Relaxed structures from a DFT study of interstitial H near the interface of amorphous Al2O3 on amorphous SiO2

They can include metastable forms and reference structures, such as a clean host or a free molecule. Learned potentials proposed many of the starting structures, and made any amorphous part.

A periodic cell (Al52HO148Si35, charge -1), relaxed in r2SCAN:
236
Lattice="11 0 0 0 11 0 0 0 24.3453" pbc="T T T"
Al 2.372 8.407 0.043
Al 5.325 0.984 0.137
Al 2.477 2.903 0.146
O 2.85 6.324 0.198
Si 7.107 7.413 0.238
O 4.181 8.675 0.344
O 1.026 1.936 0.355
Si 8.869 5.142 0.401
O 4.055 2.156 0.511
Al 5.962 4.813 0.582
O 2.395 10.28 0.598
Al 0.89 0.198 0.753
Al 10.491 2.793 0.828
O 9.401 1.528 1.146
O 7.613 4.341 1.118
O 6.042 6.542 1.162
Al 9.829 7.75 1.236
O 8.07 8.306 1.24
O 9.516 6.025 1.634
Al 3.847 9.967 1.631
O 5.123 0.178 1.741
O 1.846 7.99 1.688
O 2.602 3.689 1.77
Al 2.353 6.304 1.935
O 5.401 4.109 2.075
Al 4.138 2.946 2.192
O 10.89 3.529 2.376
O 0.615 10.85 2.494
Al 8.482 1.272 2.551
O 10.494 8.532 2.598
Al 7.381 9.099 2.825
O 7.473 10.84 2.776
O 1.149 5.524 2.932
Al 5.401 6.783 2.906
O 5.756 8.481 2.904
Al 1.244 9.175 2.88
Al 7.099 4.116 2.998
Al 10.287 5.13 2.985
O 7.057 2.273 3.088
Al 1.475 3.676 3.208
O 3.658 6.431 3.177
O 3.054 9.853 3.189
Al 5.905 0.858 3.275
O 4.391 1.976 3.631
O 8.729 4.375 3.667
Al 0.305 0.85 3.917
O 9.595 1.37 3.932
O 1.624 1.99 3.901
O 6.346 5.632 3.905
O 8.352 8.401 4.082
O 10.13 6.273 4.298
Al 10.172 7.999 4.336
O 2.746 4.06 4.419
O 0.972 8.516 4.503
Al 3.844 10.271 4.704
O 5.53 10.825 4.697
Al 3.019 5.741 4.794
Al 3.131 2.321 4.995
O 10.824 3.429 5.324
Al 9.123 5.201 5.345
Al 9.389 2.42 5.353
O 0.224 10.876 5.434
O 2.96 0.515 5.603
O 3.576 8.779 5.619
O 4.409 5.695 5.802
Al 6.21 5.96 5.759
Al 7.875 8.229 5.81
O 8.348 3.669 6.034
O 7.978 6.4 5.972
Al 1.88 8.301 5.957
O 1.994 6.566 6.128
O 7.937 10.056 6.115
O 6.095 7.76 6.184
O 9.809 8.357 6.164
Al 6.468 0.047 6.268
Al 9.661 10.468 6.41
Al 1.562 0.127 6.614
O 6.526 1.699 6.588
O 9.475 1.276 6.673
O 3.535 2.954 6.663
O 10.288 5.517 6.719
Al 4.726 8.555 6.934
Al 10.993 3.96 6.977
O 6.107 4.616 7.012
Al 7.109 3.185 7.154
Al 4.351 4.54 7.268
O 1.668 9.467 7.301
O 5.541 10.06 7.338
O 1.193 1.555 7.56
O 1.563 4.255 7.63
Al 9.827 6.942 7.627
Al 1.856 5.953 7.889
O 10.091 10.528 8.14
Al 2.497 2.798 8.2
Al 10.49 1.359 8.296
O 10.111 3.155 8.31
O 3.575 5.873 8.324
O 0.473 7.01 8.453
O 8.746 8.156 8.498
O 3.978 8.719 8.542
O 8.714 5.733 8.735
O 7.366 3.324 8.945
O 4.276 3.599 8.947
Al 2.422 9.411 8.993
Al 5.646 9.622 9.105
Al 8.904 9.762 9.191
Al 8.984 4.076 9.316
O 7.29 10.434 9.305
Al 7.742 7.032 9.406
O 2.192 10.967 9.58
O 6.214 7.925 9.652
Al 5.836 3.621 9.841
O 1.904 2.761 9.875
O 10.822 1.108 10.122
Al 3.733 5.337 10.115
O 1.755 5.484 10.105
O 5.045 10.95 10.099
Al 0.702 6.93 10.236
O 1.921 8.255 10.333
O 5.617 5.275 10.39
Al 6.749 0.598 10.647
Al 1.629 1.201 10.677
O 8.351 1.317 10.839
O 9.839 4.185 10.838
O 9.518 9.916 10.789
Si 9.675 0.466 11.148
O 5.907 2.38 11.121
O 7.798 6.742 11.128
O 4.007 6.864 11.125
Al 1.484 3.952 11.21
Al 5.872 6.938 11.24
O 10.329 7.282 11.163
O 3.306 4.162 11.621
Si 2.946 7.983 11.641
Al 4.493 10.775 11.779
O 2.979 0.864 11.927
O 3.712 9.277 12.024
O 7.601 4.03 12.105
Si 9.073 7.078 12.132
O 0.96 2.372 12.153
O 6.261 10.891 12.199
Si 9.185 4.301 12.321
O 0.896 4.953 12.55
Si 6.469 3.005 12.577
O 10.197 0.627 12.673
O 1.97 7.36 12.754
O 6.044 7.694 12.816
O 9.288 5.745 13.018
O 8.614 8.232 13.148
Si 3.721 4.043 13.206
Si 10.788 2.023 13.252
O 9.716 3.196 13.34
O 5.325 3.942 13.263
Si 3.123 1.115 13.546
O 6.954 1.844 13.543
Si 1.631 5.961 13.532
O 4.556 0.388 13.68
Si 7.117 8.354 13.824
O 3.14 2.683 13.905
Si 6.269 0.353 13.952
O 3.065 5.295 14.004
O 6.931 9.884 14.286
O 2.105 0.236 14.428
O 0.141 1.781 14.813
O 0.687 6.356 14.765
O 7.105 7.558 15.257
H 6.154 0.724 15.395
Si 1.021 0.658 15.554
O 0.198 10.392 16.091
Si 10.982 6.505 16.186
O 9.803 5.419 16.445
O 10.345 7.982 16.39
O 1.783 1.306 16.803
Si 6.883 7.767 16.83
O 5.403 7.232 17.232
Si 10.677 9.339 17.2
O 1.127 6.289 17.302
O 7.092 9.345 17.286
O 8.175 1.149 17.597
O 7.795 6.68 17.619
O 1.684 3.741 17.662
Si 8.856 5.486 17.766
O 3.22 8.306 17.902
O 8.226 3.975 17.962
O 9.437 9.94 18.021
Si 7.948 10.54 18.031
Si 1.845 2.212 18.111
Si 1.852 5.23 18.256
O 3.413 5.667 18.273
Si 4.222 7.084 18.282
O 0.728 8.997 18.367
Si 8.027 2.476 18.578
O 3.282 1.994 18.832
O 9.775 6.028 18.998
Si 2.204 8.981 18.952
O 0.733 1.71 19.205
O 6.536 2.255 19.216
O 2.624 10.494 19.229
O 7.262 10.718 19.508
O 1.133 5.205 19.722
O 4.703 7.244 19.843
Si 3.323 0.771 19.895
O 9.058 2.381 19.855
Si 6.338 0.911 20.122
O 4.825 0.391 20.204
Si 10.685 5.698 20.293
O 2.313 8.1 20.314
Si 0.793 1.367 20.805
Si 3.638 7.509 21.046
O 9.733 4.66 21.079
O 2.382 1.197 21.172
Si 9.575 3.091 21.231
O 10.97 0.067 21.274
O 10.994 6.792 21.41
O 6.645 1.272 21.637
O 0.067 2.564 21.607
O 3.337 6.189 21.916
O 4.281 8.62 22.03
O 9.915 8.943 22.127
O 8.545 2.804 22.439
Si 10.112 10.483 22.538
Si 0.013 7.849 22.617
O 8.682 0.198 22.742
Si 7.705 1.474 22.82
O 1.523 8.348 22.909
O 2.466 4.054 23.243
Si 3.398 5.356 23.298
Si 5.03 9.138 23.333
O 5.09 10.711 23.364
O 6.452 8.364 23.492
O 4.933 4.904 23.588
O 7.99 6.235 23.865
O 10.853 10.492 23.956
O 10.499 7.356 24.069
O 6.853 1.703 24.168
O 9.979 4.163 24.204

A periodic cell (Al52HO148Si35, net moment 1 μB), relaxed in r2SCAN:
236
Lattice="11 0 0 0 11 0 0 0 24.3453" pbc="T T T"
Al 2.384 8.405 0.032
Al 5.348 0.991 0.122
Al 2.495 2.903 0.131
O 2.87 6.334 0.187
Si 7.122 7.41 0.233
O 4.191 8.691 0.345
O 1.044 1.943 0.357
Si 8.894 5.145 0.398
O 4.072 2.155 0.498
Al 5.992 4.809 0.57
O 2.387 10.286 0.587
Al 0.882 0.204 0.747
Al 10.513 2.798 0.833
O 7.644 4.34 1.124
O 9.436 1.526 1.164
O 6.063 6.537 1.163
Al 9.845 7.755 1.219
O 8.086 8.304 1.233
O 9.539 6.031 1.634
Al 3.839 9.992 1.606
O 5.134 0.183 1.728
O 1.859 7.99 1.682
O 2.631 3.698 1.757
Al 2.377 6.307 1.921
O 5.43 4.104 2.065
Al 4.165 2.944 2.171
O 10.911 3.532 2.389
O 0.617 10.85 2.494
Al 8.502 1.26 2.555
O 10.51 8.521 2.592
Al 7.403 9.087 2.817
O 7.49 10.829 2.771
O 1.18 5.529 2.937
Al 5.426 6.77 2.902
O 5.788 8.462 2.931
Al 1.253 9.177 2.868
Al 7.125 4.103 2.986
Al 10.312 5.138 2.98
O 7.079 2.265 3.087
Al 1.509 3.676 3.186
O 3.68 6.428 3.17
O 3.063 9.856 3.174
Al 5.921 0.856 3.251
O 4.413 1.986 3.622
O 8.753 4.375 3.676
Al 0.317 0.863 3.907
O 1.653 1.986 3.881
O 6.362 5.609 3.913
O 9.597 1.349 3.954
O 8.374 8.375 4.075
O 10.16 6.257 4.316
Al 10.188 7.986 4.322
O 2.756 4.062 4.425
O 0.973 8.535 4.506
Al 3.859 10.268 4.681
O 5.543 10.821 4.668
Al 3.022 5.749 4.769
Al 3.152 2.329 4.979
Al 9.124 5.181 5.336
Al 9.406 2.366 5.396
O 10.871 3.313 5.395
O 0.242 10.886 5.44
O 2.99 0.521 5.59
O 3.552 8.786 5.614
Al 6.216 5.932 5.747
O 4.402 5.699 5.807
Al 7.879 8.208 5.789
O 8.369 3.638 6.047
O 7.997 6.381 5.999
Al 1.863 8.314 5.966
O 1.986 6.574 6.118
O 6.096 7.722 6.148
O 7.967 10.033 6.096
Al 6.496 0.023 6.214
O 9.832 8.339 6.17
Al 9.689 10.418 6.428
Al 1.588 0.141 6.574
O 6.548 1.662 6.596
O 9.491 1.227 6.725
O 3.527 2.949 6.674
O 10.291 5.47 6.718
Al 4.72 8.507 6.892
Al 10.985 3.921 7.011
O 6.098 4.59 7.013
Al 7.108 3.16 7.145
O 5.589 9.986 7.247
Al 4.335 4.542 7.255
O 1.676 9.505 7.341
Al 9.808 6.905 7.601
O 1.264 1.447 7.689
O 1.553 4.226 7.669
Al 1.839 5.939 7.844
Al 2.518 2.795 8.238
O 10.116 10.471 8.172
Al 10.503 1.305 8.321
O 3.549 5.875 8.322
O 10.129 3.103 8.361
O 0.456 6.968 8.442
O 8.746 8.114 8.5
O 3.984 8.747 8.521
O 8.708 5.69 8.742
O 7.359 3.288 8.948
O 4.248 3.611 8.963
Al 2.415 9.384 9.005
Al 5.696 9.61 8.99
Al 8.922 9.707 9.212
Al 8.982 4.041 9.331
O 7.311 10.395 9.307
Al 7.732 6.993 9.397
O 6.21 7.919 9.612
O 5.042 0.122 9.703
Al 5.828 3.648 9.821
O 1.919 2.721 9.925
O 2.415 10.858 9.959
Al 3.713 5.332 10.116
O 1.748 5.452 10.141
O 10.822 1.029 10.165
Al 0.671 6.879 10.222
O 1.885 8.209 10.296
O 5.613 5.289 10.382
Al 6.657 0.65 10.5
Al 1.569 1.236 10.807
O 9.506 9.865 10.824
O 8.283 1.229 10.912
O 9.787 4.151 10.877
O 5.903 2.407 11.095
O 7.771 6.743 11.13
O 3.994 6.864 11.114
Al 4.015 10.83 11.1
Si 9.639 0.413 11.193
Al 5.851 6.97 11.214
O 10.31 7.252 11.164
Al 1.502 3.956 11.253
Si 2.922 7.981 11.61
O 3.311 4.151 11.665
O 3.683 9.321 11.864
O 5.803 10.918 11.93
O 3.074 0.98 12.059
Si 9.049 7.075 12.134
O 0.931 2.365 12.182
O 7.588 3.984 12.209
Si 9.171 4.289 12.372
Si 6.429 2.968 12.585
O 0.893 4.958 12.58
O 10.176 0.617 12.705
O 1.981 7.38 12.758
O 6.012 7.771 12.777
O 9.255 5.751 13.035
O 8.582 8.253 13.133
Si 10.774 2.006 13.303
O 5.304 3.877 13.314
Si 3.697 4.031 13.261
O 9.718 3.194 13.395
Si 6.091 0.249 13.489
O 6.853 1.697 13.498
Si 1.629 5.984 13.55
Si 3.234 1.109 13.694
Si 7.085 8.417 13.786
O 3.107 2.696 13.992
O 3.063 5.315 14.024
O 6.897 10.022 14.111
O 4.651 0.507 14.176
O 2.127 0.214 14.442
O 0.151 1.749 14.844
O 0.668 6.406 14.756
H 3.953 8.551 14.867
O 7.045 7.724 15.247
Si 1.054 0.638 15.583
O 0.229 10.38 16.122
Si 10.975 6.526 16.191
O 9.796 5.436 16.434
O 10.331 7.997 16.417
O 1.823 1.31 16.81
Si 6.864 7.841 16.841
O 5.397 7.282 17.233
Si 10.678 9.345 17.235
O 1.134 6.294 17.282
O 7.08 9.419 17.293
O 8.15 1.19 17.593
O 7.799 6.733 17.561
O 1.707 3.749 17.654
Si 8.842 5.523 17.752
O 3.206 8.329 17.908
O 8.194 4.018 17.954
O 9.437 9.979 18.031
Si 1.866 2.224 18.118
Si 7.956 10.59 18.062
Si 1.857 5.242 18.247
O 3.415 5.69 18.267
Si 4.214 7.112 18.285
O 0.713 8.995 18.41
Si 8.008 2.521 18.584
O 3.298 2.005 18.846
O 9.755 6.064 18.985
Si 2.199 8.995 18.976
O 0.743 1.725 19.202
O 6.521 2.287 19.223
O 2.619 10.509 19.249
O 7.283 10.765 19.54
O 1.117 5.221 19.699
O 9.051 2.42 19.847
O 4.712 7.266 19.838
Si 3.328 0.783 19.913
Si 6.334 0.948 20.142
O 4.831 0.399 20.216
Si 10.675 5.726 20.275
O 2.322 8.105 20.327
Si 0.797 1.39 20.806
Si 3.651 7.516 21.048
O 9.727 4.692 21.069
O 2.384 1.221 21.183
Si 9.577 3.123 21.226
O 10.973 0.091 21.276
O 10.997 6.822 21.384
O 0.069 2.594 21.594
O 6.63 1.329 21.653
O 3.359 6.189 21.907
O 4.287 8.626 22.037
O 9.913 8.961 22.121
O 8.556 2.834 22.441
Si 10.108 10.501 22.532
Si 0.013 7.864 22.603
O 8.68 0.222 22.724
Si 7.713 1.505 22.821
O 1.523 8.359 22.906
O 2.482 4.06 23.235
Si 3.419 5.358 23.29
Si 5.047 9.142 23.332
O 5.12 10.714 23.357
O 6.462 8.357 23.489
O 4.952 4.904 23.587
O 8.002 6.226 23.864
O 10.498 7.352 24.049
O 10.838 10.501 23.956
O 6.877 1.722 24.183
O 10.008 4.168 24.209

A periodic cell (Al52HO148Si35, charge +1), relaxed in r2SCAN:
236
Lattice="11 0 0 0 11 0 0 0 24.3453" pbc="T T T"
Al 2.381 8.4 0.033
Al 5.345 1.002 0.131
Al 2.496 2.913 0.136
O 2.87 6.342 0.187
Si 7.122 7.416 0.239
O 1.045 1.953 0.37
Si 8.9 5.155 0.41
O 4.187 8.699 0.355
O 4.068 2.163 0.513
Al 6.001 4.813 0.579
O 2.374 10.288 0.593
Al 0.874 0.214 0.752
Al 10.516 2.812 0.843
O 7.654 4.349 1.144
O 9.442 1.539 1.179
O 6.066 6.543 1.175
Al 9.845 7.765 1.215
O 8.085 8.311 1.24
O 9.546 6.042 1.648
Al 3.829 10.008 1.601
O 5.132 0.188 1.737
O 1.855 7.988 1.687
O 2.635 3.718 1.763
Al 2.382 6.308 1.922
O 5.437 4.114 2.08
Al 4.167 2.957 2.178
O 10.916 3.55 2.401
O 0.614 10.861 2.502
Al 8.503 1.268 2.562
O 10.507 8.53 2.591
Al 7.408 9.094 2.819
O 7.491 10.837 2.781
Al 5.437 6.774 2.908
Al 1.251 9.187 2.859
Al 7.132 4.109 2.995
Al 10.318 5.152 2.993
O 1.195 5.543 2.971
O 5.801 8.462 2.962
O 7.083 2.272 3.106
Al 1.516 3.685 3.192
O 3.691 6.434 3.17
O 3.061 9.864 3.174
Al 5.923 0.863 3.251
O 4.412 1.992 3.629
O 8.758 4.381 3.699
Al 0.314 0.873 3.911
O 1.65 1.995 3.893
O 6.367 5.615 3.938
O 9.594 1.354 3.968
O 8.381 8.394 4.088
O 10.158 6.272 4.334
Al 10.188 8.001 4.317
O 2.767 4.064 4.434
O 0.964 8.561 4.506
Al 3.026 5.755 4.749
Al 3.859 10.283 4.673
O 5.544 10.834 4.678
Al 3.153 2.335 4.982
Al 9.119 5.195 5.346
Al 9.405 2.376 5.402
O 10.876 3.309 5.421
O 0.237 10.899 5.455
O 2.993 0.53 5.599
O 3.55 8.805 5.618
O 4.39 5.712 5.823
Al 6.21 5.941 5.762
Al 7.872 8.219 5.79
O 7.998 6.395 6.034
Al 1.862 8.333 5.952
O 8.375 3.651 6.072
O 1.981 6.59 6.097
O 7.962 10.038 6.125
Al 6.491 0.036 6.217
O 6.095 7.733 6.166
O 9.836 8.348 6.187
Al 9.686 10.432 6.435
Al 1.589 0.153 6.574
O 6.537 1.669 6.631
O 9.485 1.237 6.742
O 3.51 2.957 6.692
O 10.292 5.48 6.737
Al 4.716 8.524 6.888
Al 10.967 3.923 7.029
O 6.085 4.596 7.041
Al 7.107 3.17 7.155
Al 4.317 4.546 7.253
O 1.679 9.514 7.348
O 5.577 10.007 7.26
Al 9.819 6.939 7.579
O 1.268 1.435 7.722
O 1.532 4.233 7.699
Al 1.825 5.95 7.79
O 10.114 10.48 8.187
Al 10.501 1.306 8.331
Al 2.497 2.798 8.252
O 3.513 5.87 8.341
O 10.13 3.099 8.388
O 0.469 6.982 8.443
O 8.769 8.123 8.528
O 3.988 8.748 8.539
O 8.723 5.688 8.791
O 7.362 3.284 8.965
O 4.218 3.611 8.988
Al 2.412 9.383 8.999
Al 5.692 9.619 8.987
Al 8.924 9.721 9.224
O 7.302 10.386 9.341
Al 8.986 4.033 9.354
Al 7.766 7.001 9.408
O 6.213 7.902 9.594
O 5.035 0.093 9.764
Al 5.817 3.626 9.804
O 1.909 2.708 9.954
O 2.417 10.812 10.034
Al 3.667 5.279 10.116
O 10.816 1.018 10.192
O 1.727 5.448 10.207
Al 0.656 6.868 10.214
O 1.886 8.209 10.315
O 5.592 5.264 10.374
Al 6.653 0.64 10.536
Al 1.558 1.225 10.837
O 9.492 9.857 10.848
O 9.82 4.144 10.898
O 8.272 1.219 10.96
O 5.892 2.41 11.108
O 4 6.84 11.149
Al 5.831 6.917 11.1
O 10.276 7.239 11.149
Al 3.997 10.803 11.146
Si 9.635 0.405 11.222
O 7.711 6.765 11.177
Al 1.466 3.942 11.286
Si 2.895 7.945 11.614
O 3.286 4.139 11.684
O 3.763 9.24 11.94
O 5.807 10.919 11.995
O 3.072 0.942 12.118
Si 9.039 7.056 12.138
O 0.927 2.346 12.218
O 7.597 4.008 12.177
Si 9.186 4.276 12.385
Si 6.421 3.022 12.575
O 0.867 4.929 12.634
O 10.17 0.597 12.737
O 5.969 8.005 12.73
H 5.156 8.582 12.688
O 1.96 7.364 12.766
O 9.243 5.747 13.047
O 8.562 8.246 13.134
Si 10.765 1.988 13.337
Si 3.691 4.046 13.275
O 5.308 3.954 13.293
O 9.696 3.171 13.411
Si 6.101 0.333 13.536
O 6.837 1.777 13.527
Si 1.603 5.973 13.582
Si 3.237 1.112 13.748
Si 7.162 8.543 13.864
O 3.145 2.702 14.018
O 3.054 5.329 14.038
O 4.66 0.502 14.232
O 6.96 10.121 14.155
O 2.134 0.22 14.497
O 0.646 6.432 14.771
O 0.144 1.744 14.875
O 6.973 7.758 15.235
Si 1.046 0.641 15.633
Si 10.959 6.536 16.216
O 0.217 10.38 16.152
O 9.785 5.437 16.438
O 10.306 8.006 16.434
O 1.814 1.321 16.848
Si 6.839 7.853 16.866
O 5.37 7.301 17.23
O 1.127 6.305 17.29
Si 10.665 9.346 17.269
O 7.08 9.428 17.283
O 7.781 6.726 17.523
O 8.141 1.193 17.607
O 1.711 3.763 17.665
Si 8.826 5.518 17.755
O 3.197 8.359 17.923
O 8.175 4.019 17.958
O 9.422 9.978 18.06
Si 7.946 10.599 18.084
Si 1.859 2.244 18.154
Si 1.847 5.255 18.264
O 3.402 5.714 18.282
Si 4.196 7.136 18.302
O 0.7 8.986 18.435
Si 7.992 2.525 18.602
O 3.29 2.018 18.878
O 9.729 6.08 18.983
Si 2.188 9.009 19.002
O 0.732 1.754 19.232
O 6.503 2.285 19.232
O 2.588 10.527 19.28
O 7.255 10.762 19.549
O 1.091 5.231 19.704
O 4.717 7.288 19.844
Si 3.31 0.795 19.946
O 9.036 2.431 19.862
O 4.812 0.398 20.239
Si 6.314 0.952 20.16
Si 10.651 5.743 20.279
O 2.323 8.104 20.34
Si 0.783 1.413 20.836
O 9.7 4.71 21.068
Si 3.656 7.524 21.061
O 2.37 1.241 21.214
Si 9.558 3.141 21.241
O 10.962 0.112 21.299
O 10.978 6.844 21.377
O 0.05 2.618 21.617
O 6.62 1.338 21.666
O 3.372 6.191 21.911
O 4.283 8.636 22.049
O 9.901 8.976 22.131
O 8.535 2.856 22.454
Si 10.095 10.514 22.549
Si 0.002 7.877 22.604
O 8.67 0.241 22.741
Si 7.703 1.522 22.835
O 1.513 8.364 22.91
O 2.485 4.066 23.239
Si 3.425 5.362 23.295
Si 5.046 9.15 23.344
O 5.117 10.722 23.369
O 6.46 8.364 23.498
O 4.955 4.907 23.602
O 7.999 6.228 23.876
O 10.489 7.35 24.046
O 10.822 10.504 23.976
O 6.87 1.74 24.199
O 10.013 4.179 24.218

A periodic cell (Al52HO148Si35, charge -1), relaxed in r2SCAN:
236
Lattice="11 0 0 0 11 0 0 0 24.3453" pbc="T T T"
Al 2.391 8.412 0.046
Al 5.35 0.989 0.134
Al 2.497 2.907 0.135
O 2.872 6.337 0.197
Si 7.128 7.415 0.245
O 4.198 8.687 0.348
O 1.048 1.942 0.369
Si 8.892 5.146 0.405
O 4.074 2.159 0.501
Al 5.988 4.816 0.578
O 2.407 10.29 0.602
Al 0.9 0.201 0.763
Al 10.512 2.794 0.841
O 7.639 4.34 1.121
O 9.43 1.526 1.168
O 6.065 6.541 1.172
Al 9.85 7.755 1.24
O 8.091 8.309 1.245
O 9.527 6.033 1.643
Al 3.854 9.978 1.628
O 5.135 0.183 1.74
O 1.866 7.997 1.694
O 2.63 3.702 1.758
Al 2.376 6.311 1.933
O 5.425 4.108 2.068
Al 4.161 2.947 2.176
O 10.904 3.527 2.395
O 0.626 10.843 2.505
Al 8.497 1.263 2.562
O 10.517 8.52 2.613
Al 7.397 9.088 2.831
O 7.487 10.831 2.783
O 1.162 5.53 2.919
Al 5.415 6.773 2.916
O 5.776 8.469 2.922
Al 1.261 9.17 2.897
Al 7.119 4.106 2.994
Al 10.304 5.136 2.983
O 7.073 2.268 3.09
Al 1.503 3.681 3.186
O 3.669 6.431 3.191
O 3.07 9.845 3.19
Al 5.915 0.858 3.268
O 4.41 1.99 3.625
O 8.746 4.38 3.671
Al 0.317 0.861 3.916
O 1.652 1.986 3.868
O 6.356 5.61 3.915
O 9.597 1.35 3.954
O 8.367 8.366 4.08
O 10.157 6.254 4.317
Al 10.189 7.982 4.342
O 2.742 4.071 4.422
O 0.986 8.515 4.53
Al 3.856 10.251 4.705
O 5.536 10.817 4.68
Al 3.007 5.752 4.811
Al 3.14 2.326 4.975
Al 9.123 5.178 5.341
Al 9.412 2.357 5.407
O 10.876 3.304 5.393
O 0.239 10.879 5.441
O 2.975 0.513 5.584
O 3.549 8.773 5.637
O 4.402 5.694 5.816
Al 6.212 5.928 5.755
Al 7.877 8.204 5.802
O 8.369 3.632 6.035
O 7.991 6.376 5.995
Al 1.859 8.297 6.009
O 6.091 7.72 6.142
O 7.965 10.03 6.095
Al 6.492 0.013 6.232
O 1.985 6.562 6.178
O 9.828 8.342 6.167
Al 9.685 10.413 6.441
Al 1.582 0.131 6.583
O 6.555 1.657 6.588
O 3.516 2.939 6.646
O 9.492 1.221 6.731
O 10.296 5.467 6.71
Al 4.719 8.494 6.919
Al 10.994 3.92 7.01
O 6.097 4.572 7
Al 7.118 3.154 7.146
Al 4.332 4.517 7.254
O 5.593 9.974 7.267
O 1.672 9.508 7.36
Al 9.808 6.889 7.618
O 1.263 1.446 7.684
O 1.56 4.214 7.665
Al 1.825 5.919 7.959
Al 2.529 2.782 8.237
O 10.118 10.471 8.179
Al 10.511 1.306 8.338
O 3.561 5.83 8.338
O 10.128 3.104 8.353
O 0.424 6.986 8.468
O 8.748 8.114 8.491
O 3.967 8.74 8.532
O 8.716 5.683 8.718
O 7.373 3.29 8.939
O 4.255 3.53 8.915
Al 2.413 9.399 9.038
Al 5.707 9.585 9.016
Al 8.941 9.693 9.236
Al 8.992 4.046 9.343
O 7.324 10.363 9.335
Al 7.741 6.984 9.392
O 6.202 7.88 9.566
O 5.063 0.099 9.721
Al 5.817 3.615 9.791
O 1.906 2.74 9.917
O 2.429 10.889 9.962
Al 3.7 5.329 10.131
O 1.698 5.483 10.085
O 10.84 1.048 10.171
Al 0.597 6.923 10.272
O 1.851 8.229 10.316
O 5.569 5.244 10.353
Al 6.674 0.628 10.53
Al 1.591 1.258 10.823
O 9.561 9.877 10.825
O 8.302 1.226 10.901
O 9.853 4.172 10.868
O 5.906 2.398 11.072
O 7.745 6.66 11.091
O 3.962 6.861 11.066
Al 4.056 10.844 11.137
Si 9.66 0.42 11.202
Al 1.444 3.985 11.224
Al 5.85 6.907 11.198
O 10.224 7.285 11.2
O 3.267 4.176 11.633
Si 2.928 7.985 11.608
O 3.693 9.322 11.838
O 5.808 10.952 11.968
O 3.091 0.991 12.077
O 7.621 3.983 12.107
O 0.943 2.402 12.184
Si 8.926 7.131 12.187
Si 9.189 4.333 12.356
Si 6.443 3.009 12.54
O 0.876 5.019 12.544
O 10.202 0.644 12.708
O 5.963 7.606 12.749
O 1.986 7.411 12.771
O 9.226 5.775 13.043
O 8.352 8.274 13.107
O 5.312 3.946 13.227
Si 3.701 4.062 13.223
Si 10.783 2.039 13.302
O 9.729 3.229 13.383
Si 6.177 0.292 13.529
O 6.872 1.784 13.487
Si 1.623 6.011 13.542
Si 3.294 1.134 13.71
Si 6.755 8.461 13.943
O 3.148 2.727 13.978
O 3.051 5.327 14
O 7.134 10.171 14.083
O 4.713 0.564 14.198
O 2.178 0.252 14.467
H 5.405 8.774 14.598
O 0.179 1.78 14.841
O 0.675 6.395 14.772
O 7.332 7.674 15.324
Si 1.079 0.665 15.579
O 0.255 10.403 16.114
Si 10.978 6.537 16.201
O 10.362 8.014 16.431
O 9.793 5.46 16.468
O 1.823 1.329 16.831
Si 6.933 7.827 16.855
O 5.442 7.271 17.22
Si 10.703 9.37 17.227
O 1.138 6.298 17.3
O 7.094 9.411 17.36
O 8.165 1.197 17.621
O 1.712 3.759 17.684
O 7.81 6.74 17.707
Si 8.859 5.534 17.799
O 3.24 8.328 17.906
O 8.225 4.019 17.993
O 9.472 10.005 18.04
Si 1.875 2.233 18.139
Si 7.977 10.587 18.08
O 3.444 5.695 18.249
Si 1.884 5.257 18.255
Si 4.258 7.113 18.262
O 0.745 9.022 18.402
Si 8.033 2.523 18.609
O 3.309 2.017 18.869
O 9.809 6.034 19.025
Si 2.231 8.998 18.963
O 0.759 1.728 19.231
O 2.658 10.511 19.245
O 6.546 2.3 19.257
O 7.327 10.781 19.575
O 1.182 5.24 19.732
O 4.73 7.257 19.833
Si 3.353 0.783 19.92
O 9.075 2.418 19.879
O 4.857 0.406 20.227
Si 6.362 0.953 20.162
Si 10.731 5.715 20.307
O 2.342 8.116 20.325
Si 0.817 1.364 20.825
Si 3.67 7.516 21.036
O 9.802 4.673 21.117
O 2.405 1.198 21.199
O 10.997 0.057 21.282
Si 9.606 3.108 21.257
O 0.027 6.819 21.416
O 0.083 2.546 21.643
O 6.638 1.332 21.681
O 3.365 6.199 21.914
O 4.309 8.621 22.034
O 9.913 8.951 22.155
O 8.567 2.837 22.466
Si 10.123 10.495 22.545
Si 0.029 7.865 22.627
O 8.7 0.228 22.733
Si 7.726 1.505 22.842
O 1.534 8.376 22.92
O 2.486 4.066 23.24
Si 3.421 5.367 23.294
Si 5.053 9.142 23.335
O 5.12 10.714 23.366
O 6.472 8.366 23.502
O 4.953 4.91 23.591
O 8.008 6.235 23.871
O 10.854 10.506 23.969
O 10.524 7.355 24.078
O 6.886 1.71 24.204
O 10.012 4.172 24.224
